Calculated properties

crystal & symmetry & case & functional & remark & calculated band gap [eV] & observed \\
\hline
cubic Co$_{5}$Al$_{3}$ & Im$\bar{3}$m, cubic & - & DFT-HSE06 & - & 0.0 & - \\
elpasolite Cs$_{2}$KCuF$_{6}$ & - & -2.4% isotropic strain within the (111) plane & evGW0@r2SCAN & - & 6.4 & - \\
trigonal Na$_{2}$ThP$_{2}$ & P$\bar{3}$m1, trigonal & +3% [0001] uniaxial strain & DFT-HSE06 & - & 1.9 & - \\
ZrCu2Zn & Fm-3m & - & DFT-HSE06 & - & 0.0 & - \\
CuBiO2 & C2/m & - & DFT-HSE06 & - & 2.3 & - \\
LiScAuGa & F-43m & - & MS2 & - & 0.4 & - \\
tetragonal BaBe$_{2}$Sb$_{2}$ & I4/mmm, tetragonal & - & DFT-HSE06 & doubtful & 0.2 & - \\
tetragonal MgO & P4$_{2}$/mnm, tetragonal & - & DSH & - & 7.2 & MgO (rock salt, Fm-3m): band gap 7.7 eV \\
trigonal RbNaTeI$_{6}$ & P312, trigonal & - & rSCAN & - & 2.2 & - \\
monoclinic Ge$_{3}$S$_{5}$Se & Cm, monoclinic & - & DFT-HSE06 & - & 1.0 & - \\
orthorhombic CrReFeAl & Pmmm, orthorhombic & - & AM05 & - & 0.0 & - \\
MgAl2Se3S & Cm & - & DFT-HSE06 & - & 3.0 & - \\